DFT results

| compound | symmetry | case | method | remark | result |
|---|---|---|---|---|---|
| gas-phase dissociative ionization e⁻ + Nb(O)HEt2 → NbHEt2 + O⁺ + 2 e⁻ | - | - | B2GP-PLYP-D3(BJ)//ωB97X-D3(BJ) | not checked against measurements | thermochemical threshold Eth(0 K) 21.65 eV |
| Ga-site vacancy close to the HfO2/GaN(0001) interface | - | 1.6-Å depth in GaN relative to interface 2, (000-1) (N-polar) GaN face adjoining HfO2, bonded to 4 N atoms | HSE | one site in one model; one charge is only metastable; includes a wider rearrangement of the stack; not converged with the cell's size; this method missed its lab check; includes rebonding | position of the vertical -2 → -1 level above the top of the valence band of GaN 0.35 eV; E(q = -1, geometry of q = -2) − E(q = -1, relaxed geometry) 3.07 eV; total mass-weighted displacement, -1/-2 35.4 amu^½ Å |
| an extra Zn atom in amorphous Ru70Ta30 | - | relaxed from the largest voids, mean over sites | r²SCAN | not checked against measurements; a learned potential made the glass | solution energy with respect to elemental bulk Zn 0.11 eV |
| rhombohedral PZT 50/50 (Pb2ZrTiO6) | R3m | Li-on-Zr substitution | r²SCAN | - | d_min(Li–O), q = -1 1.88 angstrom; off-center distance of the Li dopant, charge state -1 0.30 angstrom; d_min(Li–O), q = -3 1.98 angstrom; off-center distance of the Li dopant, charge state -3 0.04 angstrom |